DFT results

## ZB gallium arsenide, complex of nitrogen incorporated on the arsenic sublattice and silicon incorporated on the gallium sublattice (NAs–SiGa), charge state 0, total spin 1/2, point group approx. Cs
DFT-HSE06 results
remark: this charge is never the stable one; probably depends on the cell's size
net spin on all the As atoms: 0.38 electrons
net spin on all the Ga atoms: 0.47 electrons
net spin on all the N atoms: 0.07 electrons
net spin on all the Si atoms: 0.10 electrons